Computed values

Crystal	System	Functional	Remark	d_min(As–In) [Å]	Longest As-In bond distance [Å]	As–Al(ads) bond length [Å]
pristine InAs(110)	surface As atom (bonded to 3 In, and to Al of the adsorbate; 0.2 Å below the adsorbate-free surface's top heavy atom; one of 2 alike) beside the adsorbed product of the step AlMe3 → AlMe2* + Me*, coverage 0.64 per nm²	r²SCAN+rVV10	the product may have lower forms	2.59	2.81	2.57